DFT results

1. a-InGaZnO$_4$ cooled at a rate of 3 × 10¹² K/s, O atom (bonded to 1 In, 1 Ga and 1 Zn; 2.47 Å from the defect) at interstitial H (charge -1; as H on metal; nearest metals Zn at 1.7 Å, In at 2.0 Å, Ga at 2.4 Å, Zn at 3.0 Å and Ga at 3.1 Å): LAK on r²SCAN geometries (remark: such values missed their lab check; a learned potential made the glass; usually not the lowest form at this charge) ¹⁷O quadrupole coupling constant (C_Q) 5.09 MHz